Compound & Space group & System & Functional & Remark & Result \\
\hline
polar orthorhombic Hf0.5Zr0.5O2 whose cation sites are 6.25% Y and 3.12% Ce, with 1.56% of the O sites vacant to compensate & - & stress-free, one quasi-random Zr15Hf14Y2CeO63 cell, uniform polarization reversal with the polar and spacer layers swapping roles & r2SCAN & not checked against measurements & ferroelectric switching barrier 43.8 meV per formula unit; reaction energy of polarization switching, E_final − E_initial, without dopant rearrangement 19.3 meV per formula unit; Ps along c (ΔP/2) 44.3 μC cm⁻² \\
gas-phase dissociative ionization e⁻ + FeCpH → FeH⁺ + Cp + 2 e⁻ & - & - & PBE0-D3(BJ)//ωB97X-D3(BJ) & not checked against measurements & thermodynamic threshold (T = 0 K) 11.15 eV \\
tantalum nickel arsenide (TaNiAs) & Pnma, No. 62 & r2SCAN structure, axes b < a < c & LAK & - & Sharvin conductance per unit area through the (001) plane 0.148 ×10¹⁵ S/m²; Sharvin conductance per unit area through the (100) plane 0.156 ×10¹⁵ S/m²; Sharvin conductance per unit area through the (010) plane 0.150 ×10¹⁵ S/m²; Sharvin conductance per unit area through the (110) plane 0.153 ×10¹⁵ S/m²; Sharvin conductance per unit area through the (101) plane 0.157 ×10¹⁵ S/m²; Sharvin conductance per unit area through the (011) plane 0.149 ×10¹⁵ S/m² \\
4H-SiC(0001) covered with hydrogen except at the reacting site & - & band of the Si-H stretch of SiH bonded to three C (one mode per cell) at the reacting site before the step Cl* + H* → HCl(g) (at two neighbouring top atoms (Si-Cl and Si-H)), 1.0 nm² cell & PBEsol & - & mean internuclear distance r of the bonds taking part in the stretch 1.502 Å \\
intermediate of the gas-phase silylation Ir(acac)(CO)2 + SiHCl3 → Ir(SiCl3)(CO)2 + Hacac & - & singlet, whose only reacting bonds are the old Ir-O and the new Ir-Si; Hacac: acetylacetone (enol), acac: acetylacetonate & ωB97X-D3(BJ) & - & d(Ir–O) for the bond broken by the reaction 2.06 Å; Ir–O Mayer BO (bond cleaved in the reaction) 0.78; d(H–Si) for the bond broken by the reaction 2.65 Å; H–Si Mayer BO (bond cleaved in the reaction) 0.07; distance between the Ir and Si atoms that become bonded in the reaction 2.31 Å; Mayer bond order of the new Ir–Si bond made by the reaction 0.95 \\
the reactant complex of the gas-phase reaction HfCp2Cl2 + HOSiH2OSiH2OH → Hf(OSiH2OSiH2OH)CpCl2 + CpH & - & singlet; second reactant: a molecular model of a pair of neighbouring silanols; surface modeled: silica & ωB97X-D3(BJ) & - & distance between the H and C atoms that become bonded in the reaction 3.19 Å; Mayer bond order of the new H–C bond made by the reaction 0.00 \\
the gas-phase dissociative ionization e⁻ + MoCl2(OH) → MoCl(OH)⁺ + Cl + 2 e⁻ & - & - & B2GP-PLYP-D3(BJ)//ωB97X-D3(BJ) & not checked against measurements & thermodynamic threshold (T = 0 K) 11.98 eV \\
substrate-free HfO2 film with a thickness of 6 cation layers, cut parallel to the (100) plane of the polar Pca21 crystal & - & polar axis c, with 2 × (O replaced by NH) on each face per 25 Å² cell & r²SCAN+rVV10 & not checked against measurements & average bond length d_avg of surface N coordinated to 4 metal atoms 2.16 Å; Bader partial charge averaged over surface nitrogen atoms bridging 4 cations -1.68 e; average bond length of surface NH2 bridging 2 metal atoms 2.31 Å; average net charge from Bader analysis of surface NH2 attached to 2 metal centers -0.66 e; average bond length d_avg of surface O coordinated to 2 metal atoms 2.02 Å; Bader partial charge averaged over surface oxygen atoms bridging 2 cations -1.30 e \\
reaction Cu(iPr-amd)* → Cu* + iPr-amd* on Al-terminated θ-CuAl2(001) precovered with 21.9 Cu per nm² & - & 1.83 nm² cell, iPr-amd: N,N'-diisopropylacetamidinate & optB88-vdW//rev-vdW-DF2 & the same calculation in rev-vdW-DF2 missed its lab check on clean surfaces' barriers; the surface itself rearranges; the layer rearranges into a lower form than its reference; the saddle has no imaginary mode on a rigid slab; counts from the reactant's rearranged layer; the layer is metastable & ETS − EIS, with the adsorbed reactant as initial state 0.17 eV \\
amorphous multicomponent oxide with In, Ga and Zn cations in a mole ratio of 1:4:1 & - & O atom (neighbours Ga at 1.90 Å (which has 4 O), Ga at 1.91 Å (3 O), Zn at 2.07 Å (3 O), Zn at 2.20 Å (4 O); 2.7 Å from the defect) at an O vacancy holding one H (charge 0; as H on metal; the missing O was bonded to 1 In, 1 Ga and 2 Zn; nearest metals Zn at 1.7 Å, Zn at 1.9 Å, Ga at 2.2 Å, In at 2.4 Å and Ga at 3.5 Å) & LAK on r²SCAN geometries & not checked against measurements; a learned potential made the glass; this form is never the stable one in HSE06 & oxygen-17 isotropic hyperfine coupling (HFC) -81.0 MHz; ¹⁷O hyperfine coupling Axx (smallest-magnitude principal value) -71.0 MHz; intermediate-magnitude ¹⁷O A-tensor principal component -71.0 MHz; largest-magnitude principal component of the oxygen-17 hyperfine interaction -102 MHz \\
the reaction Al(C2H5)2(EtCp)* → Al(C2H5)2* + (EtCp)* on Al/Ni-terminated NiAl(110) & - & - & rev-vdW-DF2 & this method missed its lab check; a bond is so stretched that an adsorbate may be little more than its pieces; only an estimate, as no saddle converged & ETS − EIS, with the adsorbed reactant as initial state 0.39 eV \\
gaseous Ru(acac)2(CO)2 & - & name: bis(acetylacetonato)dicarbonylruthenium & B2GP-PLYP-D3(BJ)//ωB97X-D3(BJ) & not checked against measurements & vertical ionisation energy (VIE) 7.64 eV; adiabatic ionization energy 7.53 eV; EA (adiabatic) 0.97 eV; anion VDE 2.70 eV \\
the reactant complex of the gas-phase insertion Pt(MeCp)(CH3)3 + SiH2 → Pt(SiH2CH3)(MeCp)(CH3)2 & - & singlet & ωB97M-V//ωB97X-D3(BJ) & not checked against measurements & enthalpy minus the summed enthalpies of the isolated reactants, all at 298 K -23.9 kJ/mol \\
gas-phase dissociative electron attachment e⁻ + Fe(CO)4(SMe2) → Fe(CO)3(SMe2)⁻ + CO & - & - & ωB97M-V//ωB97X-D3(BJ) & not checked against measurements; the double hybrid and the other functionals disagree & thermodynamic threshold (T = 0 K) 0.11 eV \\
interstitial H near the interface of amorphous HfO2 on amorphous SiO2 & - & 0.4 Å into the amorphous SiO2 from interface 2, bonded to 1 O at charge +1, bonded to 1 Si at charge -1 & HISS & one site in one model; a metastable level in HSE06; the H stays a proton, with its electrons on the stack's own atoms; the same calculation in HSE06 missed its lab check & thermodynamic charge-state transition energy (+1/0) measured from the valence band top of amorphous HfO2 5.80 eV \\
amorphous Ga2O3 & - & Ga atom (neighbours O at 1.80, 1.86, 1.87 and 1.87 Å; nearest metal Ga at 2.99 Å; 2.43 Å from the defect) at interstitial H (charge +1; as a hydroxyl; nearest metals Ga at 2.4 Å, Ga at 2.4 Å, Ga at 2.7 Å, Ga at 2.7 Å and Ga at 2.7 Å) & r2SCAN & not checked against measurements; a learned potential made the glass; without the cell's charged background, about 0.2 eV higher per unit of positive charge; with the core hole its sign may differ & initial-state contribution to the Ga 1s binding energy shift from the average over Ga atoms in the defect-free film 0.15 eV; Ga 1s binding energy shift without final-state effects, relative to the same atom in the absence of the defect 0.47 eV \\
nickel silicide (NiSi2) & Fm-3m, No. 225 & free-standing (111) nanofilm (thickness 0.31 nm), 3 atomic layers, both faces Si-terminated and cut 0.78 Å above the next Ni layer, 300 K, current along [10-1] & PBEsol on rescaled r²SCAN geometries & not checked against measurements & width-normalized ballistic conductance 4.25 G₀/nm; area-specific ballistic conductance G_bal/A 1.06 ×10¹⁵ S/m²; ballistic conductance per unit area relative to bulk 1.81; conductivity relative to bulk at the same constant relaxation time 1.72 \\
an N vacancy near the interface of Si4O5N2 on Si(001) & - & 0.4 Å into the amorphous Si4O5N2 from interface 1, at a site bonded to 3 Si, Fermi level at the VBM of Si, against N2 molecules & r2SCAN & one site in one model; not checked against measurements & formation energy, charge state 0 3.97 eV; formation energy, charge state -1 4.94 eV \\
bare RuAl(110) & - & surface Ru atom (bonded to 6 Al and 4 Ru, and to O of the adsorbate; 0.1 Å above the adsorbate-free surface's top heavy atom) beside intact adsorbed MeOH, coverage 1.00 per nm² & r²SCAN ΔSCF on r²SCAN+rVV10 geometries & its lab check passed, but had no case like this; its calibration, in a metal, may not carry over & Ru 3d5/2 core-level binding energy (CLBE, Fermi-level reference, aligned to one measured peak) 278.81 eV \\
gaseous AlOCl2 & - & name: dichlorooxoaluminium & ωB97X-D3(BJ) & - & E_ZPE 0.153 eV \\
gas-phase reaction SiCl3(NH2) → SiCl3 + NH2 & - & - & a collision-limit estimate on ωB97M-V//PBE0-D3(BJ) & not checked against measurements & log10 of an upper bound on the high-pressure rate constant in s⁻¹ at 200 °C -33.1; log10 of an upper bound on the high-pressure rate constant in s⁻¹ at 300 °C -24.2; log10 of an upper bound on the high-pressure rate constant in s⁻¹ at 400 °C -17.9 \\
Si(100)-(2×1) slab with one OH at the same end of every dimer in a row and one H at the opposite end & - & C atom (in CH2O2; bonded to H and 2 O, and to Si of the surface) of reacted HCOOH (inserted into a surface Si-Si bond), coverage 0.85 per nm² & r²SCAN on r²SCAN+rVV10 geometries & other products may be lower & initial-state Bader charge of C (no core hole) 0.44 e; q_Bader(C) with the core hole (hole charge included) -0.22 e; increase in the adsorbate's Bader electron population with the core hole (an overestimate of the charge transfer) 0.37 \\
W(110) with a terrace F coverage of 0.9 nm⁻² & - & etch step *WF4 + *F → WF5(g) (the W is an adatom, and takes F from the terrace), 1.13 nm² cell & r²SCAN+rVV10 & not checked against measurements; a higher saddle may lie on the way & forward activation energy 0.81 eV; activation energy of the reverse reaction, measured from an intermediate 0.19 eV \\
the aqueous equilibrium [HfF(H2O)7]³⁺ + F⁻ ⇌ [HfF2(H2O)6]²⁺ + H2O & - & - & r²SCAN-D4/SMD//B3LYP-D4 with 12 explicit outer waters & the same calculation in ωB97M-V/SMD missed its lab check; the method's mean absolute error on like measurements is 1.9 log units & common logarithm of the equilibrium binding constant at 25 °C 4.7 \\